Simulation summary

r2SCAN run on KMgP (P4/nmm), neutral K vacancy, 24-atom cell, from the pure elements (remark: doubtful: it includes the strain energy of another functional's geometry) finished: E_f = 2.1 eV
SevenNet-0 (machine-learned potential) run on K4I3Cl (Pm-3m), neutral Cl vacancy, 32-atom cell, from the pure elements finished: E_f = 2.1 eV
PBEsol run on Li6AgZn (R-3m), neutral Ag-on-Zn antisite, 32-atom cell, from the pure elements finished: E_f = -0.2 eV
LDA run on InSb, neutral missing Sb atom, 32-atom cell, Sb-rich (remark: doubtful: it includes the strain energy of another functional's geometry) finished: E_f = 2.8 eV
PBE run on tetragonal IrRhAl4 (I4/mmm), neutral missing Rh atom, 24-atom cell, from the pure elements finished: E_f = 2.7 eV
PET-OMAD-S+D3(BJ) (machine-learned potential) run on monoclinic ordered SnSe1.25S0.75 (Cm), neutral S-on-Sn antisite (next to 1 S and 5 Se), 24-atom cell, from the pure elements finished: E_f = 1.8 eV
PET-OMat-S+D3(BJ) (machine-learned potential) run on tetragonal PbSi4C5 (I-4), neutral Si interstitial, 30-atom cell, from the pure elements finished: E_f = 7.2 eV
PBEsol run on monoclinic ordered Ga0.6Al0.4P (Cm), neutral Ga interstitial, 30-atom cell, from the pure elements (remark: doubtful: it includes the strain energy of another functional's geometry) finished: E_f = 3.2 eV